First-principles data

At the r2SCAN+rVV10 level, the (001) surface of C6H8CdN10O4 (C2/c) (ending in H over H, C, half a plane of N, O, CNH, C, 2 N and H, from the bulk band edges) shows an electron affinity of 1.18 eV.
According to DFT-HSE06, a (0001) slab of Sr3(BO3)P (P63/mmc) (terminated by a half-occupied layer of P, with Sr beneath, from the bulk band edges) has an electron affinity of 2.77 eV.
At the DFT-HSE06 level, a (101) slab of BaCuV2O7 (barium copper vanadium oxide) (Pnma) (terminated by 2 O, with Cu, V, 2 O and 2 O beneath, from the bulk band edges) shows an electron affinity of 5.24 eV.
At the DFT-HSE06 level, a (100) slab of δ-yttrium pyrosilicate (Pnma) (terminated by 2 O, with Si beneath, from the bulk band edges) shows an electron affinity of 2.13 eV.
At the r2SCAN+rVV10 level, a (102) slab of BaCdSbF (P4/nmm) (CdF-terminated, with Sb beneath, from the bulk band edges) shows an electron affinity of 3.08 eV.
At the DFT-HSE06 level, a (100) slab of BaSc2Si3O10 (P21/m) (terminated by 2 O, with O beneath, from the bulk band edges) shows an electron affinity of 0.80 eV.
According to DFT-r2SCAN, a (-211) slab of ordered Ge0.1875Si0.8125 (P1) (Ge2Si6-terminated, with GeSi7 beneath, from the bulk band edges) has an electron affinity of 4.29 eV.
At the DFT-HSE06 level, a (011) slab of LaNiO2(O2) (P-1) (O-terminated, with O beneath, from the bulk band edges) shows an electron affinity of 5.18 eV.
According to DFT-HSE06, a (010) slab of BaPd2Se4 (barium palladium selenide) (P21/m) (terminated by a half-occupied layer of PdSe2, with BaPdSe2 beneath, from the bulk band edges) has an electron affinity of 4.53 eV.
In the lab, Lu2O3 (Ia-3) shows an electron affinity of 2 eV. According to DFT-r2SCAN, the (110) surface of Lu2O3 (Ia-3) (ending in O over LuO, from the bulk band edges) has an electron affinity of 1.12 eV.
According to DFT-r2SCAN, a (30-1) slab of PrHo3S6 (praseodymium holmium sulfide) (P21/m) (S-terminated, with 2 S beneath, from the bulk band edges) (remark: 4f levels left out) has an electron affinity of 5.01 eV.
At the DFT-HSE06 level, a (10-10) slab of CA6 (P63mc) (terminated by Ca (out of CaAl6O2), with O, a half-occupied layer of O, Al6O2 (out of CaAl6O2) and 2 O beneath, from the bulk band edges) shows an electron affinity of 0.79 eV.
According to DFT-r2SCAN, a (010) slab of Li2MgBr4 (lithium magnesium bromide) (Cmmm) (Br-terminated, with 2 Li beneath, from the bulk band edges) has an electron affinity of 1.85 eV.
According to DFT-r2SCAN, a (01-12) slab of Mg2ScCr3S8 (magnesium scandium chromium sulfide) (R-3m) (terminated by a half-occupied layer of Mg, with 2 S beneath, from the bulk band edges) has an electron affinity of 3.98 eV.
According to DFT-HSE06, the (111) surface of Ag3NbSe2S2 (Cmm2) (ending in AgSe (out of Ag2Se) over AgNbSeS, from the bulk band edges) has an electron affinity of 3.01 eV.
According to DFT-HSE06, a (10-10) slab of 2H-silver cobalt oxide (P63/mmc) (AgO2-terminated, with 2 Co beneath, from the bulk band edges) has an electron affinity of 3.75 eV.
At the DFT-HSE06 level, a (11-20) slab of KZnBe3F9 (potassium zinc beryllium fluoride) (P-6c2) (F-terminated, with a half-occupied layer of Be2F4, F, Be and 4 F beneath, from the bulk band edges) shows an electron affinity of 3.05 eV.
According to DFT-HSE06, the (001) surface of LaAuSe2 (Pbcm) (ending in half a plane of AuSe over LaSe, from the bulk band edges) has an electron affinity of 4.25 eV.
According to DFT-r2SCAN, the (100) surface of Ba2MgUO6 (Fm-3m) (ending in half a plane of Ba2O2 over MgUO4, from the bulk band edges) has an electron affinity of 1.89 eV.
According to DFT-HSE06, a (001) slab of Bi2ZnF12 (bismuth zinc fluoride) (P-1) (F-terminated, with F and F beneath, from the bulk band edges) has an electron affinity of 7.87 eV.
According to DFT-r2SCAN, the (112) surface of scheelite-type CaMoO4 (I41/a) (ending in O over O, from the bulk band edges) has an electron affinity of 3.96 eV.
At the DFT-HSE06 level, a (0001) slab of WMo2Se2S4 (P3m1) (S-terminated, with W, S and S beneath, from the bulk band edges) shows an electron affinity of 4.47 eV.
At the DFT-HSE06 level, a (102) slab of Ag2GaBS4 (I-4) (terminated by 2 S, with Ag2GaBS beneath, from the bulk band edges) shows an electron affinity of 3.61 eV.
According to DFT-HSE06, the (11-1) surface of Ba2LaNbO6 (C2/m) (ending in O over 2 Ba, from the bulk band edges) has an electron affinity of 0.11 eV.
According to DFT-HSE06, a (001) slab of barium magnesium disilicate (P-421m) (terminated by 2 Ba, with 2 O beneath, from the bulk band edges) has an electron affinity of -2.23 eV.
According to DFT-HSE06, the (0001) surface of Bi2NiGaO6 (R3) (ending in Bi over 3 O, from the bulk band edges) has an electron affinity of 3.40 eV.
At the DFT-HSE06 level, the (210) surface of Ba2As2S5 (Pca21) (ending in half a plane of As2S10 over AsS, from the bulk band edges) shows an electron affinity of 3.38 eV.
According to r2SCAN+rVV10, a (110) slab of Sr3Ga2As4 (strontium gallium arsenide) (C2/c) (terminated by a half-occupied layer of Sr, with As beneath, from the bulk band edges) has an electron affinity of 1.98 eV.
At the r2SCAN+U level, a (01-12) slab of Ba6Ni5O15 (barium nickel oxide) (R32) (terminated by O (out of BaO), with O, Ni, O, 2 Ba (out of Ba2O) and 2 O beneath, from the bulk band edges) shows an electron affinity of 3.57 eV.
At the r2SCAN+rVV10 level, a (130) slab of Rb2SnAs2 (rubidium tin arsenide) (Ibam) (Rb-terminated, with a half-occupied layer of As and As beneath, from the bulk band edges) shows an electron affinity of 1.37 eV.
At the DFT-r2SCAN level, the (110) surface of Ba2PtHfO6 (Fm-3m) (ending in half a plane of O over Ba2PtHfO2, from the bulk band edges) shows an electron affinity of 3.73 eV.
At the DFT-HSE06 level, the (100) surface of In2MoO6 (P42/mnm) (ending in O over 2 O, from the bulk band edges) shows an electron affinity of 6.31 eV.